| crystal | space group | system | theory | remark | result |
|---|---|---|---|---|---|
| Lu1 O7 Sc1 Si2 | C2, No. 5 | antimony substitutional on silicon, 1 in every 8 substituted | HSEsol | - | calculated HOMO-LUMO energy gap ΔE<sub>HL</sub> 1.490 eV; total spin moment m<sub>s</sub> of the cell 1 μ_B; maximum site-projected spin moment 0.227 μ_B |
| SiGe | P21/m | S substituting for Ge (next to 3 Ge and 1 Si), under -1.2% of biaxial strain in the (001) plane ({110} on the underlying cubic axes), 1 in 16 | r2SCAN | - | calculated HOMO-LUMO energy gap ΔE<sub>HL</sub> 0.000 eV |
| RuAl2 | I4/mmm | neutral Ru vacancy, 27-atom cell | r2SCAN | - | calculated HOMO-LUMO energy gap ΔE<sub>HL</sub> 0.000 eV |
| Ga1 In3 N6 Sc2 | P4mm, No. 99 | - | PBE | - | calculated HOMO-LUMO energy gap ΔE<sub>HL</sub> 0.089 eV |
| ordered Sn<sub>0.0625</sub>Ge<sub>0.8125</sub>Si<sub>0.125</sub> | P3m1, No. 156 | - | GFN1-xTB (tight binding) | - | calculated HOMO-LUMO energy gap ΔE<sub>HL</sub> 0.000 eV |
| ordered MoS<sub>0.75</sub>SeTe<sub>0.25</sub> | P3m1, No. 156 | - | LDA | - | calculated HOMO-LUMO energy gap ΔE<sub>HL</sub> 0.000 eV |
| ordered Ga<sub>0.5</sub>Al<sub>0.5</sub>Sb | Pm, No. 6 | neutral antimony-on-gallium antisite defect (site 2 of 3), periodic cell with 24 atoms | LDA | - | calculated HOMO-LUMO energy gap ΔE<sub>HL</sub> 0.000 eV |
| Ga2AlSb3 | Pm | neutral Al vacancy (site 2 of 2), 24-atom cell | WC | - | calculated HOMO-LUMO energy gap ΔE<sub>HL</sub> 0.000 eV |
| ordered MoS<sub>0.5</sub>Se<sub>0.5</sub>Te | P3m1, No. 156 | neutral sulfur-on-molybdenum antisite defect (next to 3 S and 3 Te), periodic cell with 24 atoms | LDA | - | calculated HOMO-LUMO energy gap ΔE<sub>HL</sub> 0.000 eV |
| Ge5Si3 | P3m1 | - | GFN1-xTB (tight binding) | - | calculated HOMO-LUMO energy gap ΔE<sub>HL</sub> 0.190 eV |
| Bi2Se3 | - | Sb substituting for Se (3-fold site) in a sheet, 16.7% Sb | PBEsol | - | calculated HOMO-LUMO energy gap ΔE<sub>HL</sub> 0.000 eV |
| ordered PbZr<sub>0.5</sub>Ti<sub>0.5</sub>O<sub>3</sub> | Pmm2, No. 25 | neutral oxygen vacancy defect (next to 2 Zr), periodic cell with 30 atoms | PBE0 | - | calculated HOMO-LUMO energy gap ΔE<sub>HL</sub> 2.363 eV |
| ordered In<sub>0.6</sub>Ga<sub>0.2</sub>Al<sub>0.2</sub>As | Cm, No. 8 | neutral arsenic vacancy defect (next to 1 Al and 3 In), periodic cell with 30 atoms | LDA | - | calculated HOMO-LUMO energy gap ΔE<sub>HL</sub> 0.000 eV |
| CuPt-ordered Ga2PAs | R3m | neutral As-on-Ga antisite (next to 3 As and 1 P), 28-atom cell | PBE0@PBE | - | calculated HOMO-LUMO energy gap ΔE<sub>HL</sub> 1.096 eV |
| ordered Sn<sub>0.5</sub>Si<sub>0.5</sub>C | P3m1, No. 156 | neutral carbon vacancy defect (site 4 of 6), periodic cell with 36 atoms | r2SCAN | - | calculated HOMO-LUMO energy gap ΔE<sub>HL</sub> 0.000 eV |
| SrFe2P4O14 | P-1 | neutral Fe-on-P antisite (site 2 of 2), 42-atom cell | PBE | not the ground state | calculated HOMO-LUMO energy gap ΔE<sub>HL</sub> 0.132 eV |
| beta-silicon nitride | - | oxygen substitutional on nitrogen (site 1 of 2), 1 in every 16 substituted | optB86b-vdW | - | calculated HOMO-LUMO energy gap ΔE<sub>HL</sub> 0.000 eV |
| ZrSnSe4 | P-3m1 | - | PBE+D3(BJ) | - | calculated HOMO-LUMO energy gap ΔE<sub>HL</sub> 0.116 eV |
| Hf1 O4 Sn1 | P-3m1, No. 164 | nitrogen substitutional on oxygen (next to 3 Sn), 1 in every 16 substituted | PBE0@PBE | - | calculated HOMO-LUMO energy gap ΔE<sub>HL</sub> 3.059 eV; total spin moment m<sub>s</sub> of the cell 1 μ_B; maximum site-projected spin moment 0.276 μ_B |
| PdTe<sub>2</sub> (palladium ditelluride) | Pa-3, No. 205 | neutral tellurium vacancy defect, periodic cell with 24 atoms | HSEsol | - | calculated HOMO-LUMO energy gap ΔE<sub>HL</sub> 0.000 eV |
| wurtzite beryllium telluride | P6<sub>3</sub>mc, No. 186 | neutral beryllium self-interstitial, periodic cell with 48 atoms | HSE06 | - | calculated HOMO-LUMO energy gap ΔE<sub>HL</sub> 1.276 eV |
| ordered In<sub>0.25</sub>Ga<sub>0.5</sub>Al<sub>0.25</sub>As | R3m, No. 160 | neutral arsenic vacancy defect (next to 4 Ga), periodic cell with 32 atoms | PBE | - | calculated HOMO-LUMO energy gap ΔE<sub>HL</sub> 0.000 eV |
| Ba3 Hf2 O9 Zr1 | P4/mmm, No. 123 | neutral barium vacancy defect (site 1 of 2), periodic cell with 30 atoms | B3LYP | - | calculated HOMO-LUMO energy gap ΔE<sub>HL</sub> 0.000 eV; maximum site-projected spin moment 0.059 μ_B |
| rock-salt PbTe | Fm-3m | In substituting for Pb, 1 in 16 | PBEsol | - | calculated HOMO-LUMO energy gap ΔE<sub>HL</sub> 0.000 eV |
| ordered GaAs<sub>0.6</sub>Sb<sub>0.4</sub> | Cm, No. 8 | - | PBE | - | calculated HOMO-LUMO energy gap ΔE<sub>HL</sub> 0.017 eV |
| Cd3 Se2 Te1 | P6<sub>3</sub>mc, No. 186 | zinc substitutional on cadmium (next to 4 Se), 1 in every 18 substituted | PBEsol | - | calculated HOMO-LUMO energy gap ΔE<sub>HL</sub> 0.105 eV |
| In2 N7 Sc5 | R-3m, No. 166 | titanium substitutional on scandium (site 1 of 3), 20% Ti substitution | PBEsol | - | calculated HOMO-LUMO energy gap ΔE<sub>HL</sub> 0.000 eV |
| MgZn4Te5 | Cm | neutral Zn vacancy (site 3 of 4), 30-atom cell | PBEsol | - | calculated HOMO-LUMO energy gap ΔE<sub>HL</sub> 0.000 eV |
| anatase-type zirconium dioxide | - | nitrogen substitutional on oxygen, 1 in every 20 substituted | HSEsol | - | calculated HOMO-LUMO energy gap ΔE<sub>HL</sub> 2.489 eV; total spin moment m<sub>s</sub> of the cell 1 μ_B; maximum site-projected spin moment 0.651 μ_B |
| Al6 C3 N2 | R-3m, No. 166 | neutral nitrogen vacancy defect, periodic cell with 33 atoms | r2SCAN | - | calculated HOMO-LUMO energy gap ΔE<sub>HL</sub> 0.000 eV |
| 2H-molybdenum diselenide | - | neutral molybdenum self-interstitial, periodic cell with 24 atoms | rev-vdW-DF2 | - | calculated HOMO-LUMO energy gap ΔE<sub>HL</sub> 0.000 eV |
| Al3 P1 Sb2 | Imm2, No. 44 | silicon substitutional on aluminum (next to 2 P and 2 Sb), 6.67% Si substitution | PBE0 | - | calculated HOMO-LUMO energy gap ΔE<sub>HL</sub> 1.050 eV; total spin moment m<sub>s</sub> of the cell 1 μ_B; maximum site-projected spin moment 0.107 μ_B |